Computed values

Formula, Space group, System, Theory, Remark, Result, experiment
TaZrGe₂, #47, -, DFT (PBE), -, density 9.554 g/cm³; mean distance to the nearest neighbour 2.714 Å; lattice constant a 3.798 Å; lattice constant b 3.879 Å; lattice constant c 4.925 Å; mean distance from the Ge site to its 4 nearest neighbours 2.714 Å, -
Al₂FeLaO₆, #225, -, DFT (PBEsol), not the ground state, density 5.640 g/cm³; mean distance to the nearest neighbour 2.004 Å; lattice constant a 7.404 Å; mean distance from the Fe site to its 12 nearest neighbours 2.618 Å, -
ordered PbTe₀.₇₅Se₀.₂₅, #221, "ε_[110] = -1%, uniaxial", DFT (PBEsol), -, density 8.393 g/cm³; mean distance to the nearest neighbour 3.170 Å; shortest distance from Se to its first shell of neighbours 3.170 Å; longest distance from Se to its first shell of neighbours 3.176 Å; mean transverse strain 0.346 %, -
ordered In₀.₄Al₀.₆P, #160, -, DFT (PBE), -, density 3.368 g/cm³; mean distance to the nearest neighbour 2.415 Å; lattice constant a 4.016 Å; lattice constant c 49.28 Å; mean distance from the P site to its 4 nearest neighbours 2.463 Å, -
Al2WHfN4, P3m1, -, DFT (PBEsol), -, density 10.01 g/cm³; mean distance to the nearest neighbour 2.083 Å; lattice constant a 2.886 Å; lattice constant c 21.72 Å; mean distance from the Al site to its 6 nearest neighbours 2.073 Å, -
ordered Cd₀.₇₅Hg₀.₂₅S₀.₂₅Te₀.₇₅, #44, -, DFT-LDA, -, density 6.511 g/cm³; mean distance to the nearest neighbour 2.621 Å; lattice constant a 8.815 Å; lattice constant b 8.840 Å; lattice constant c 12.47 Å, -
TiRb₃F₇, #127, -, DFT (PBE), -, density 3.489 g/cm³; mean distance to the nearest neighbour 2.265 Å; lattice constant a 8.300 Å; lattice constant c 6.041 Å; mean distance from the Rb site to its first shell of neighbours 3.032 Å, "a = 8.202, c = 5.979 Å (K3SiF7 type); TiRb3F7 (phase not stated): density = 3.63 g/cm³"
Al₂CuAuO₄, #187, -, DFT (PBE), -, density 7.224 g/cm³; mean distance to the nearest neighbour 1.937 Å; lattice constant a 2.910 Å; lattice constant c 11.87 Å; mean distance from the Au site to its 2 nearest neighbours 2.139 Å, -
rock-salt iron monoxide, -, biaxially strained by +2% in the (001) plane, DFT-LDA, -, density 6.441 g/cm³; mean distance to the nearest neighbour 2.041 Å; shortest distance from O to its first shell of neighbours 2.041 Å; longest distance from O to its first shell of neighbours 2.130 Å; strain normal to the (001) plane -2.240 %, "unstrained FeO (cubic, Fm-3m): density = 5700 kg/m³ (298 K)"
Cu₃Pd, #47, -, DFT (PBEsol), -, density 10.09 g/cm³; mean distance to the nearest neighbour 2.530 Å; lattice constant a 2.681 Å; lattice constant b 3.455 Å; lattice constant c 5.278 Å; mean distance from the Cu site to its 12 nearest neighbours 2.582 Å, -
CuTlO, #63, -, DFT (PBEsol), -, density 8.893 g/cm³; mean distance to the nearest neighbour 2.154 Å; lattice constant a 5.625 Å; lattice constant c 5.085 Å; mean distance from the Tl site to its 4 nearest neighbours 2.840 Å, -
PbSnGe₂, #156, -, DFT (PBE), -, density 6.180 g/cm³; mean distance to the nearest neighbour 2.723 Å; lattice constant a 4.461 Å; lattice constant c 7.347 Å; mean distance from the Pb site to its 4 nearest neighbours 2.763 Å, -
titanium(III) nitride, -, "ε_[001] = -0.8%, uniaxial", DFT (PBEsol), -, density 5.553 g/cm³; mean distance to the nearest neighbour 2.086 Å; shortest distance from Ti to its first shell of neighbours 2.086 Å; longest distance from Ti to its first shell of neighbours 2.106 Å; mean transverse strain 0.124 %, "unstrained TiN (cubic (fcc), Fm-3m): density = 5.4 g/cm³"
ilmenite-type cobalt titanium trioxide, -, -, DFT (PBE), -, density 4.959 g/cm³; mean distance to the nearest neighbour 1.919 Å; lattice constant a 5.066 Å; lattice constant c 13.99 Å; mean distance from the Co site to its 6 nearest neighbours 2.098 Å, "density = 5 g/cm³ (rhombohedral, 298 K), a = 5.066, c = 13.918 Å (ilmenite type, 298 K, X-ray diffraction)"
CuGaS2, Amm2, -, r2SCAN meta-GGA, -, density 4.369 g/cm³; mean distance to the nearest neighbour 2.269 Å; lattice constant a 7.522 Å; lattice constant b 7.517 Å; lattice constant c 10.62 Å, "CuGaS2 (chalcopyrite, I-42d): density = 4.35 g/cm³"
WZrO4, P4/mmm, -, DFT (PBEsol), -, density 9.127 g/cm³; mean distance to the nearest neighbour 2.134 Å; lattice constant a 3.552 Å; lattice constant c 4.891 Å; mean distance from the Zr site to its 4 nearest neighbours 2.191 Å, -
SbGaP₂, #115, -, DFT (PBE), -, density 4.132 g/cm³; mean distance to the nearest neighbour 2.485 Å; lattice constant a 3.982 Å; lattice constant c 6.423 Å; mean distance from the Sb site to its 4 nearest neighbours 2.727 Å, -
Cd8S7Se, P3m1, -, DFT (PBEsol), -, density 4.990 g/cm³; mean distance to the nearest neighbour 2.525 Å; lattice constant a 4.136 Å; lattice constant c 27.02 Å; mean distance from the Cd site to its 4 nearest neighbours 2.533 Å, -
RbCs₅Br₆, #164, -, DFT (PBEsol), -, density 3.746 g/cm³; mean distance to the nearest neighbour 3.558 Å; lattice constant a 5.042 Å; lattice constant c 24.75 Å; mean distance from the Br site to its 6 nearest neighbours 3.568 Å, -
bcc elemental tantalum, -, -, DFT (PBEsol), -, density 17.04 g/cm³; mean distance to the nearest neighbour 2.840 Å; lattice constant a 3.279 Å; shortest distance from Ta to another atom 2.840 Å, "density = 16600 kg/m³ (at STP), a = 3.31 Å (bcc)"
α-SnO, P4/nmm, -, PBE+D3(BJ), -, density 6.426 g/cm³; mean distance to the nearest neighbour 2.241 Å; lattice constant a 3.834 Å; lattice constant c 4.735 Å; shortest distance from Sn to another atom 2.241 Å, "density = 6.446 g/cm³ (tetragonal, 273 K), a = 3.81 Å (tP4)"
AlBAs₂, #8, -, DFT (PBEsol), -, density 4.374 g/cm³; mean distance to the nearest neighbour 2.173 Å; lattice constant a 12.12 Å; lattice constant b 3.641 Å; lattice constant c 6.542 Å; β of the conventional cell 99.07 °, -
CuSrOS, #47, -, DFT (PBE), -, density 4.476 g/cm³; mean distance to the nearest neighbour 2.351 Å; lattice constant a 3.897 Å; lattice constant b 4.295 Å; lattice constant c 4.415 Å; mean distance from the Sr site to its 8 nearest neighbours 2.922 Å, -
PbGeSe4, Cmmm, -, DFT (PBE), -, density 5.793 g/cm³; mean distance to the nearest neighbour 2.614 Å; lattice constant a 8.972 Å; lattice constant b 9.191 Å; lattice constant c 4.142 Å; mean distance from the Se site to its first shell of neighbours 2.801 Å, -
VCr2Sn, Fm-3m, -, DFT (PBEsol), doubtful, density 8.024 g/cm³; mean distance to the nearest neighbour 2.640 Å; lattice constant a 6.096 Å; mean distance from the Cr site to its 8 nearest neighbours 2.640 Å, -
Cs2LiGaI6, P4/mmm, -, DFT (PBE), -, density 4.365 g/cm³; mean distance to the nearest neighbour 3.100 Å; lattice constant a 5.895 Å; lattice constant c 12.08 Å; mean distance from the Ga site to its 6 nearest neighbours 2.870 Å, -
rock-salt tantalum(IV) carbide, #225, -, DFT-LDA, -, density 14.79 g/cm³; mean distance to the nearest neighbour 2.212 Å; lattice constant a 4.425 Å; mean distance from the Ta site to its 6 nearest neighbours 2.212 Å, "density = 14.5 g/cm³ (NaCl type, X-ray density), a = 4.45 Å"
Rh₃OsB₈, #38, -, DFT-LDA, -, density 9.124 g/cm³; mean distance to the nearest neighbour 1.901 Å; lattice constant a 4.612 Å; lattice constant b 5.794 Å; lattice constant c 7.975 Å; mean distance from the Rh site to its 8 nearest neighbours 2.186 Å, -
CuSn2ZnO4, P4mm, -, rev-vdW-DF2, -, density 5.368 g/cm³; mean distance to the nearest neighbour 2.049 Å; lattice constant a 3.861 Å; lattice constant c 8.931 Å; mean distance from the Cu site to its 4 nearest neighbours 1.963 Å, -
Sn₄Ge₃C, #215, -, DFT (PBEsol), -, density 5.865 g/cm³; mean distance to the nearest neighbour 2.413 Å; lattice constant a 5.843 Å; mean distance from the Sn site to its first shell of neighbours 2.289 Å, -
ZrCoLa₂O₆, #123, -, DFT (PBEsol), -, density 6.936 g/cm³; mean distance to the nearest neighbour 2.083 Å; lattice constant a 3.995 Å; lattice constant c 7.860 Å; mean distance from the Zr site to its 6 nearest neighbours 2.017 Å, -
spinel Ni₂CoS₄, -, biaxially strained by +1.2% in the (001) plane, DFT (PBEsol), -, density 5.054 g/cm³; mean distance to the nearest neighbour 2.152 Å; shortest distance from Co to its first shell of neighbours 2.112 Å; longest distance from Co to its first shell of neighbours 2.112 Å; strain normal to the (001) plane -0.930 %, -